Calculated properties

orthorhombic TaWN₂ (Imm2), under biaxial strain of +1% in the (001) plane / GGA-PBE / volume 11 Å³/atom
Ir3Co5 (Cmm2) / PET-OMat-S (machine-learned potential) / lowest optical phonon at the zone centre (negative if imaginary) 84.90 cm⁻¹